Computed values

MnFe$_3$ in P4/mmm; PBE; computed band gap 0.00 eV
In$_6$Ga$_6$TeS$_2$Se$_9$ in P31m, +3.6% biaxial strain in the (0001) plane; PBE+D3(BJ); a-axis lattice constant 6.966 Å; length of lattice vector c 16.16 Å; volumetric mass density 4.915 g/cm^3; mean nearest-neighbour (NN) spacing 2.585 Å; d$_{min}$(In–first shell) 2.545 Å; longest In bond length in the first coordination shell 2.825 Å
PbCdSSe in R3m, -1.5% biaxial strain in the (0001) plane; LDA (VWN); computed band gap 0.51 eV
MgHgI4 in P-4m2, +0.75% biaxial strain in the (001) plane; HSE06@PBE; computed band gap 2.67 eV